Simulation summary

Q: What does RPBE give for diffusion of the interstitial Cu along the Σ5 (001) twist grain boundary in rock-salt TiN (remark: not checked against measurements)?
A: The segregation energy relative to the same defect in bulk TiN (negative = favourable) is -6.81 eV.

Task: estimate the HSE06 on r2SCAN geometries result for an O atom (bonded to 2 In and 1 Ga; 3.94 Å from the defect) at an O vacancy holding one H (charge -1; as H on metal; the missing O was bonded to 3 In and 1 Zn; nearest metals In at 1.7 Å, Zn at 1.7 Å, In at 2.1 Å, In at 2.5 Å and Ga at 3.6 Å) in amorphous InGaZnO<sub>4</sub> (remark: such values missed their lab check; a learned potential made the glass; it may ionize in a larger cell; metals trap two of the electrons, and in HSE06 such forms are almost never as stable as charge +1).
Answer: ¹⁷O quadrupole coupling constant (C_Q) 5.63 MHz

Task: estimate the r2SCAN ΔSCF on r2SCAN+rVV10 geometries result for an N atom (in C4H13N2O3Si; bonded to 2 C and Si; one of 2 alike) of the adsorbed product of the step O-SiH(NMe2)2* + O3 → O-SiH(NMe2)(NMeCH2-OOOH)* (earlier: SiH(NMe2)3 binds at O-H and loses NMe2 as HNMe2) on α-cristobalite SiO2(101) with 4.9 single silanols per nm² (coverage 0.61 per nm²) (remark: not checked against measurements; the product may have lower forms).
Answer: N 1s binding energy shift with respect to N bound to 2 C and one Si in gaseous tris(dimethylamino)silane 0.88 eV, initial-state term of the nitrogen 1s core-level shift (CLS), taking nitrogen bonded to 2 C and Si in an isolated SiH[N(CH₃)₂]₃ molecule as zero 1.51 eV and ΔE<sub>FS</sub>, final-state part of the N 1s CLS referenced to N bound to 2 C and Si in gaseous HSi(NMe2)3 -0.63 eV

Q: What does r2SCAN meta-GGA give for hexagonal beryllium oxide (10-10) in P6<sub>3</sub>mc (wurtzite, 18.7 Å thick slab, relaxed (1×1) surface cell, cleaved across the 1.56 Å interlayer spacing, mixed Be/O termination on both faces, Be atom 0.26 Å below the topmost atom)?
A: The atomic displacement along the outward surface normal from the bulk-truncated position is -0.31 Å, the displacement parallel to the surface from the ideal bulk site is 0.86 Å, the net Bader charge is 1.72 e and the closest Be-O contact is 1.487 Å.

Task: estimate the r2SCAN on r2SCAN+rVV10 geometries result for an O atom (in C9H21O3Ti; bonded to C and Ti) of the adsorbed product of the step O-H* + Ti(OiPr)4 → O-Ti(OiPr)3* + iPrOH on bixbyite (Ia-3) In<sub>2</sub>O<sub>3</sub> with a hydroxylated (111) face carrying bridging OH at an areal density of 3.4 nm⁻² (0.56 nm⁻² coverage) (remark: the product may have lower forms).
Answer: ground-state QTAIM charge of O -1.16 e, Bader charge on core-ionised O, counting the hole's positive charge -0.70 e and Bader electrons gained by the adsorbate upon core-hole creation (overestimates the charge transfer) 0.21

Task: estimate the rev-vdW-DF2//r2SCAN+rVV10 result for the reaction Mg(OH)2* → Mg vacancy + Mg(OH)2(g) at a top Mg atom (originally bonded to 5 F) on MgF2(110) (1.58 nm² cell) (remark: not checked against measurements).
Answer: desorption energy of the etching product 5.64 eV

Q: What does RPBE//r2SCAN+rVV10 give for the etch step *PdF + *F → PdF2(g) (the Pd is an adatom, and takes F from the terrace) on Pd(111) with 3.8×10¹⁴ cm⁻² F adsorbed on the terrace (cell area 1.05 nm²) (remark: not checked against measurements; its electronic state is in doubt; the open-shell product is less sure)?
A: The reaction energy to the separated products is 0.91 eV, the E<sub>des</sub> of the gaseous product is 1.78 eV and the desorption energy of the gas-phase product from its most stable adsorbed configuration found is 1.84 eV.

Task: estimate the r2SCAN meta-GGA result for Mg/Mo co-substituted Pca2₁ ZrO<sub>2</sub> (Mg on 6.25% of cation sites, Mo on 6.25% of cation sites) (unstressed, one Zr<sub>28</sub>Mg<sub>2</sub>Mo<sub>2</sub>O<sub>64</sub> SQS, uniform polarization inversion, polar → tetragonal → reversed polar) (remark: the same calculation in r2SCAN+rVV10 missed its lab check; real films switch at far lower fields).
Answer: forward-switching intrinsic E<sub>c</sub>, from the steepest gradient of the energy–polarization path 6.3 MV/cm and intrinsic coercive field from the maximum slope of the switching path, backward 6.1 MV/cm

Task: estimate the HSE06 on r2SCAN geometries result for an O atom (bonded to 1 Ga and 2 Zn; to 1 Ga and 3 Zn without the defect; 2.49 Å from the defect) at an O vacancy (charge +2; the missing O was bonded to 1 Ga and 3 Zn; nearest metals Zn at 2.0 Å, Zn at 2.5 Å, Zn at 2.8 Å, Zn at 2.8 Å and Ga at 3.0 Å) in amorphous 1:3:6 indium-gallium-zinc oxide (remark: such values missed their lab check; a learned potential made the glass; includes a lasting rearrangement of the glass).
Answer: ¹⁷O quadrupole coupling constant (C_Q) 4.21 MHz

Q: What does DFT-LDA give for the perovskite compound GdScO<sub>3</sub> ((110) film, biaxial ε<sub>∥</sub> = +2%, SG Pnma) (remark: not checked against measurements)?
A: The strain energy relative to the unstrained cell is 16.1 meV per formula unit and the mean in-plane stress σ<sub>∥</sub> (tension positive) is 1.6 GPa.

Task: estimate the r2SCAN meta-GGA result for a substitutional Te impurity at the Sb site in zinc-blende gallium antimonide in F-43m (charge +1, atom: Sb with 4 Ga at 2.64 to 2.67 Å, 4.3 Å from the defect).
Answer: Sb Bader charge q (ground state) -0.31 e and Sb Bader charge variation ΔQ with respect to the perfect lattice 0.00 e

Q: What does r2SCAN+rVV10 on rev-vdW-DF2 geometries give for an ordered monolayer of the thiol C11H25NS (R-SH → RS* + ½ H2, R = 11-aminoundecyl) on clean Ni(111) (remark: not checked against measurements; a small difference, which magnifies errors)?
A: The differential reaction energy per molecule from 3.85 to 4.81 molecules/nm² (negative = favorable) is -2.9 eV and the differential reaction energy per molecule from 4.81 to 5.50 molecules/nm² (negative = favorable) is -3.1 eV.